Compound; Symmetry; Case; Method; Vacancy-induced Δμ_tot [μ_B]
L12 Ni3Pt; Pm-3m; neutral Ni vacancy; r2SCAN; -0.62
CrGeO4; I41md; neutral Cr vacancy; r2SCAN+U; -6
wurtzstannite copper cadmium germanium sulfide; -; neutral missing S atom (v_S); r2SCANh; 0.00
sodium iridium oxide (NaIr2O6); P-31m; neutral missing O atom (v_O); r2SCAN; 0.19